DFT results

Li4IrO5 [I4/m] / PBEsol / theoretical band gap 0.00 eV
intermetallic CaAuIn2 [Cmcm], (0 1 0) surface plane, 10.8 Å film / MACE-MPA-0 (machine-learned potential) / surface energy 0.58 J/m²
intermetallic Y2Pt4AgAl3 [P-4m2] / SCAN+rVV10 / density of states within about 0.4 eV of the Fermi level 0.425 states/eV per atom
VMo2 [C2/m] / PBEsol / bulk modulus 256 GPa
lithium lanthanum tantalum oxide LiLa2TaO6 [R-3], (11-20) surface plane, 8.5 Å film / HISS+SOC (remark: doubtful: the cells may differ in a second way, such as a distortion that only some of them made, so their differences needn't come from the stated change) / theoretical smallest direct gap 5.908 eV
Cd4HgS2Se3 [R3m] / BLYP (remark: doubtful: the gap is so narrow that the bands may be inverted) / electron effective mass 0.04 electron masses
intermetallic MgZr2Sn [I4/mmm], neutral antisite magnesium on the tin sublattice, 36-atom cell / PBEsol / density of states within about 0.4 eV of the Fermi level 0.753 states/eV per atom
indium gallium aluminum oxide InGa2AlO6 [R-3], neutral aluminum vacancy defect, 40-atom cell, from the pure elements / TM (remark: doubtful: it includes the strain energy of another functional's geometry) / formation energy 12.45 eV